Computed values

formula, system, method, remark, gas-phase electronic component of the free-energy barrier at 25 °C [kJ mol⁻¹], continuum solvation contribution to the Gibbs energy of activation at 25 °C [kJ mol⁻¹], zero-point correction to the Gibbs free energy barrier at 25 °C [kJ mol⁻¹], thermal contribution to the activation enthalpy (excluding zero-point energy) at 25 °C [kJ mol⁻¹], −TΔS‡ at 25 °C [kJ mol⁻¹]
aqueous cleavage of the Si-O bond of Si(OH)3-OAs(OH)2 (a cluster model of arsenic-doped oxide) by acid hydrolysis with H3O⁺, "3 further explicit waters, etchant at 1 mol/L, associative path", ωB97M-V/SMD//B3LYP-D4, "this method missed its lab check; probably too high, as the hydronium must stay beside the bond", -57.2, 65.9, 8.4, -6.5, 67.5
Si-C cleavage by HF2⁻(aq) in Si(OH)3-C(SiH3)3 (cluster model for SiC or SiCO), "3 further explicit waters, etchant at 1 mol/L, associative path", ωB97M-V/SMD//B3LYP-D4, this method missed its lab check, -103.9, 123.1, 10.0, -0.4, 54.6
cleavage of the Sc–O bond by aqueous HF2⁻ in the Sc(OH)F(H2O)-OSc(OH)2(H2O) cluster model of Sc2O3, "3 further explicit waters, etchant at 1 mol/L, a path on which the metal first binds the new group", ωB97M-V/SMD//B3LYP-D4, "this method missed its lab check; the metal has fewer neighbors than in many solids, so may react far more easily than its film; the metal may hold too few waters; ωB97M-V's barriers on metals are below measured ones; forms with a further bridge, which can be much lower, were left out", -42.0, 96.0, -1.4, -3.3, 6.5
aqueous-phase oxidation of GeH(OH)2-SiH3 (a model cluster for SiGe) with H2O2 at the Ge-Si bond, "3 further explicit waters, etchant at 1 mol/L, multistep oxidation", ωB97M-V/SMD//B3LYP-D4, this method missed its lab check; ωB97M-V's barriers for Ge and SiGe are far above those from measured etch rates, -26.9, 56.5, 4.4, -2.8, 56.7
the aqueous cleavage of the Ti-O bond of Ti(OH)3-OTi(OH)3 (a cluster model of TiO2) by water, "3 further explicit waters, in pure water, hydrolysis", ωB97M-V/SMD//B3LYP-D4, "this method missed its lab check; the metal has fewer neighbors than in many solids, so may react far more easily than its film; the metal may hold too few waters; ωB97M-V's barriers on metals are below measured ones; forms with a further bridge, which can be much lower, were left out", -30.2, 18.5, 7.2, -4.3, 55.2
the aqueous cleavage of the Si-Cl bond of SiH3-Cl by acid hydrolysis with H3O⁺, "3 further explicit waters, etchant at 1 mol/L, associative path", ωB97M-V/SMD//B3LYP-D4, "this method missed its lab check; probably too high, as the hydronium must stay beside the bond", 109.7, -101.6, 4.6, -5.0, 56.2
aqueous oxidation of the Si-Si bond of SiH(GeH3)2-SiH3 (a cluster model of SiGe) by peracetic acid, "3 further explicit waters, etchant at 1 mol/L, one-step oxidation", ωB97M-V/SMD//B3LYP-D4, this method missed its lab check, 98.9, -41.0, 0.3, -1.5, 58.0
aqueous oxidation of the Si-H bond of Si(AsH2)(SiH3)(OH)-H (a cluster model of silicon with arsenic) by HO2⁻, "3 further explicit waters, etchant at 1 mol/L, multistep oxidation", ωB97M-V/SMD//B3LYP-D4, "this method missed its lab check; probably too high, as this functional overestimates saddles with a long O-O bond", 49.8, 24.2, -4.6, -2.7, 8.8
aqueous cleavage of the Al-O bond of [Al(OH)3-OSi(OH)3]⁻ (a cluster model of a silicate of Al) by F⁻, "3 further explicit waters, etchant at 1 mol/L, a path on which the metal first binds the new group", ωB97M-V/SMD//B3LYP-D4, "this method missed its lab check; continuum solvation is poor at so high a charge; the metal has fewer neighbors than in many solids, so may react far more easily than its film; the metal may hold too few waters; ωB97M-V's barriers on metals are below measured ones; forms with a further bridge, which can be much lower, were left out", 176.9, -206.6, 15.5, -6.5, 71.8
aqueous-phase oxidation of Ga(OH)2(H2O)-AsH2 (a model cluster for GaAs) with Br2 at the Ga-As bond, "3 further explicit waters, etchant at 1 mol/L, multistep oxidation", ωB97M-V/SMD//B3LYP-D4, "this method missed its lab check; rough, as its top isn't a saddle; the metal has fewer neighbors than in many solids, so may react far more easily than its film; the metal may hold too few waters; ωB97M-V's barriers on metals are below measured ones", -155.1, 95.9, 8.9, -5.7, 68.9
the aqueous cleavage of the Si-O bond of Si(OSiH3)F2-OSiH3 (a cluster model of SiO2) by water (helped by F⁻), "3 further explicit waters, etchant at 1 mol/L, associative path", ωB97M-V/SMD//B3LYP-D4, this method missed its lab check, -65.7, 34.1, 11.0, -2.8, 64.7
H3PO4 attack on a Ga(OH)2(H2O)-AsH2 cluster representing GaAs with Ga–As bond rupture in aqueous medium, "4 further explicit waters, etchant at 1 mol/L, a path on which the metal first binds the new group", ωB97M-V/SMD//B3LYP-D4, "this method missed its lab check; the metal has fewer neighbors than in many solids, so may react far more easily than its film; the metal may hold too few waters; ωB97M-V's barriers on metals are below measured ones", 170.0, -79.9, -11.3, -2.0, 4.7
the aqueous oxidation of the Ge-H bond of GeH(SiH3)F-H (a cluster model of SiGe) by HO2⁻, "3 further explicit waters, etchant at 1 mol/L, multistep oxidation", ωB97M-V/SMD//B3LYP-D4, "this method missed its lab check; probably too high, as this functional overestimates saddles with a long O-O bond; ωB97M-V's barriers for Ge and SiGe are far above those from measured etch rates", 122.7, 4.2, -7.5, -2.5, 5.7
aqueous Si-N bond rupture in the Si(NHSiH3)(OSiH3)(OH)-NHSiH3 cluster model of Si oxynitride with HF as the etching species, "3 further explicit waters, etchant at 1 mol/L, associative path", ωB97M-V/SMD//B3LYP-D4, this method missed its lab check; ωB97M-V's Si-N barriers are far below those from measured etch rates, -24.3, 9.8, 12.9, -0.4, 53.7
H2PO4⁻-promoted hydrolytic scission of the Si–N bond of the Si3N4 model cluster SiF3-NHSiH3 in water, "3 further explicit waters, etchant at 1 mol/L, associative path", ωB97M-V/SMD//B3LYP-D4, this method missed its lab check; ωB97M-V's Si-N barriers are far below those from measured etch rates, -3.0, 61.5, -5.7, 1.2, -5.3
aqueous cleavage of the Si-O bond of Si(OH)3-OH by HF2⁻ with NH4⁺, "3 further explicit waters, etchant at 1 mol/L, its parts already together, associative path", ωB97M-V/SMD//B3LYP-D4, this method missed its lab check, -31.4, 16.1, 9.5, -3.4, 57.6